Simulation summary

| Formula | Symmetry | System | Theory | Remark | Result |
|---|---|---|---|---|---|
| Zr3Pd2In | P4/mmm | neutral Pd-on-In antisite, 24-atom cell, from the pure elements | PET-OMAD-S (machine-learned potential) | doubtful: it relaxed to a cell whose proportions differ from the given one's by over 8% | defect formation enthalpy ΔH$_f$ -0.17 eV |
| Cu$_2$MoBr$_6$ | R$\bar{3}$ | 2D slab, 1 layer | PBEsol+DMFT | - | largest long-lived d-shell local moment in the paramagnetic state 2.270 Bohr magnetons; instantaneous d-shell moment (maximum over sites) 2.688 Bohr magnetons |
| Rb$_2$GeClBr$_3$ | Immm | - | r2SCAN | - | heat of formation -1.56 eV/atom |
| C15 NbCr$_2$ | Fd$\bar{3}$m | copper-on-chromium substitution (CuCr), 1 in 16 | WC | doubtful: the average over energy may be far from the value at the Fermi level itself, and can even change the other way | density of states within about 0.4 eV of the Fermi energy 1.069 states/eV per atom |